{"formula": "HfMoS3Te", "sg": "P3m1", "case": "+0.8% biaxial strain in the (0001) plane", "xc": "optPBE-vdW", "V/N [Å^3/atom]": 22.8}
{"formula": "MnFe₂ZnN", "sg": "P4/mmm", "xc": "r2SCAN", "lattice constant a [angstrom]": 3.770, "cell parameter along the c axis [angstrom]": 4.017, "calculated density [g/cm^3]": 7.154, "mean nearest-neighbour (NN) spacing [angstrom]": 2.066}
{"formula": "Ti₂TaW₃", "sg": "P3m1", "xc": "PBEsol", "intrinsic resistivity at 300 K [μΩ cm]": 18.2}
{"formula": "YIr2Sn", "sg": "I4/mmm", "xc": "r2SCAN", "V/N [Å^3/atom]": 18.2}